| Compound | Space group | System | Theory | Remark | Result |
|---|---|---|---|---|---|
| WC-type MoC | - | (112̄0) facet, d_slab = 7.3 Å | DFT (PBE) | - | density of electronic states g(E) within roughly 0.2 eV on either side of the Fermi level 0.470 states/eV per atom |
| Sb₈Te₄SeS₇ | Pm | - | PBE+D3(BJ) | - | orientationally averaged effective hole mass (harmonic average) 0.513 mₑ; Sb₈Se₅S₇–Sb₈Te₅S₇ mixing energy (Pm endmembers as reference) -0.484 meV/atom |
| NbVC₂ | P6̄m2 | - | DFT (PBEsol) | - | elastic constant C12 180.5 GPa; elastic constant C13 154.3 GPa; elastic constant C33 697.3 GPa; elastic constant C44 56.21 GPa; largest atomic spin magnetic moment 0.296 μ_B |
| AgHF₂ | R3̄m | (101̄0) facet, d_slab = 7.8 Å | r2SCAN meta-GGA | - | surface energy γ 0.37 J m⁻² |
| Sn₂Nb | Fddd | Sb_Sn (site 2 of 2), 4.17% Sb substitution | DFT (PBEsol) | - | lattice constant a 5.619 Å; lattice parameter b 9.811 Å; c lattice constant 19.06 Å; doped-site bond distance d_avg, averaged over the 15 nearest neighbours 3.352 Å; volume change per atom -0.134 % |
| CdO | Fm-3m | neutral O vacancy, 32-atom cell, Cd-rich | DFT-LDA | doubtful | formation energy 0.68 eV |
| MoWSi₄ | Cmmm | - | r2SCAN+SOC | - | calculated electronic band gap 0.00 eV |
| VPtNi | C2/c | (001) surface, 6.4 Å film | AM05 | doubtful: it includes the strain energy of another functional's geometry | surface energy γ 2.31 J m⁻² |
| NbMnO₄ | Cmmm | - | DFT (PBE) | - | largest atomic spin magnetic moment 3.412 μ_B |
| TaTiSi₂ | Immm | - | DFT (PBE) | - | lattice constant a 3.575 Å; lattice parameter b 4.537 Å; c lattice constant 7.533 Å |
| AlScO₃ | R3c | (112̄0) facet, d_slab = 7.7 Å | DFT (PBEsol) | doubtful: it includes the strain energy of another functional's geometry | surface energy γ 1.79 J m⁻² |
| rutile GeO2 | P42/mnm | (101) surface, 7.3 Å film | DFT (PBE) | doubtful: it includes the strain energy of another functional's geometry | surface energy γ 1.67 J m⁻² |
| Ru₂TaTi | P4/mmm | (110) facet, d_slab = 4.3 Å | DFT (PBEsol) | - | vacuum work function 4.40 eV |
| orthorhombic PtSi | Pnma | In_Si, 25% In substitution | LDA (VWN) | - | density of electronic states g(E) within roughly 0.4 eV on either side of the Fermi level 0.229 states/eV per atom |
| Cd₂BaSb₂ | P3̄m1 | (101̄1) facet, d_slab = 7.5 Å | DFT (PBEsol) | doubtful: it includes the strain energy of another functional's geometry | surface energy γ 0.38 J m⁻² |
| NbSiC2 | R3m | - | AM05 | - | density of electronic states g(E) within roughly 0.2 eV on either side of the Fermi level 0.465 states/eV per atom; average electron speed at the Fermi level 3.354 10⁵ m/s |
| Sn₃SeTe₂ | P3̄m1 | (101̄0) facet, d_slab = 7.6 Å | DFT (PBEsol) | - | surface energy γ 0.37 J m⁻² |
| CrMoW₂N₄ | P3̄m1 | O_N (next to 3 Cr and 3 W), 1-in-16 replacement | DFT (PBEsol) | doubtful | density of electronic states g(E) within roughly 0.4 eV on either side of the Fermi level 0.539 states/eV per atom |
| Sc3Al2N5 | C2/m | - | PET-MAD-S 1.6 (machine-learned potential) | - | modulus of rigidity (Hill average) 169.4 GPa; E_VRH 401.3 GPa; frequency of the highest optical mode at Γ in the computed cell 709.0 1/cm; Poisson's ratio from the Hill-averaged bulk and shear moduli 0.184; longitudinal sound velocity v_l (polycrystalline) 10.15 km s⁻¹; shear sound speed (polycrystalline) 6.315 km s⁻¹ |
| NbTaC₂ | R3̄m | N_C, 1-in-14 replacement | DFT (PBEsol) | - | density of electronic states g(E) within roughly 0.4 eV on either side of the Fermi level 0.331 states/eV per atom |
| Ge₂SSe | - | P_S in a sheet, 12.5% P-doped, at an in-plane biaxial strain of -1.2% | DFT (PBEsol) | - | calculated width of the largest electronic gap close to E_F 0.940 eV; calculated electronic gap between occupied and empty levels 0.000 eV |
| PtCo₄Fe₅ | P4/mmm | Ni_Co (13-fold site), 12.5% Ni substitution | DFT (PBEsol) | - | density of electronic states g(E) within roughly 0.4 eV on either side of the Fermi level 0.856 states/eV per atom; DOS spin polarization near E_F -56.50 %; cell spin magnetic moment 40.89 μ_B; largest atomic spin magnetic moment 2.815 μ_B |
| Sb₂Se₃ | Pnma | sheet, 1 ML | PET-OMat-S+D3(BJ) (machine-learned potential) | - | cleaving energy 0.53 J m⁻² |
| PbCdTe2 | R-3m | - | DFT (PBEsol) | - | lattice constant a 4.393 Å; c lattice constant 21.43 Å; D_calc 7.995 g/cm³; average nearest-neighbour interatomic distance 3.058 Å; separation of the closest pair of atoms 3.011 Å |
| NiCo₂Si₆ | P3̄m1 | - | r2SCAN meta-GGA | - | V/N 12.6 Å³/atom |
| Al2NP | R3m | (11-20) surface, 8.6 Å film | rSCAN | - | ionization potential (IP) 5.23 eV |
| Nb₆AsP₅ | Imm2 | - | DFT (PBEsol) | - | V/N 15.8 Å³/atom |
| MoNbN₂ | P6̄m2 | - | r2SCAN meta-GGA | - | density of electronic states g(E) within roughly 0.4 eV on either side of the Fermi level 0.397 states/eV per atom |
| La₄N₂S₃ | Pnnm | (100) facet, d_slab = 6.8 Å | DFT-LDA | doubtful: it includes the strain energy of another functional's geometry | surface energy γ 0.91 J m⁻² |
| calcite-type GaBO3 | - | substitutional Zn on the B site, on 1 of 8 sublattice sites | SevenNet-l3i5 (machine-learned potential) | - | energy of substitution 5.63 eV |
| marcasite-type RuAs₂ | - | neutral As_Ru, 24-atom cell, Ru-rich growth conditions | MACE-MPA-0 (machine-learned potential) | - | formation energy 3.16 eV |
| TiWZr₃C₅ | R3m | - | DFT (PBE) | - | density of electronic states g(E) within roughly 0.4 eV on either side of the Fermi level 0.251 states/eV per atom |